Simulation summary

formula & symmetry & system & method & 300 K Seebeck coefficient when doped to 1e+18 carriers per cubic centimeter [μV/K] & 300 K Seebeck coefficient when doped to 1e+19 carriers per cubic centimeter [μV/K] & 300 K Seebeck coefficient when doped to 1e+20 carriers per cubic centimeter [μV/K] & 300 K Seebeck coefficient when doped to 1e+21 carriers per cubic centimeter [μV/K] \\
\hline
gallium aluminum nitride (Ga3AlN4) & Pm, #6 & p-type conduction & r²SCAN+SOC & 596 & 400 & 221 & 89 \\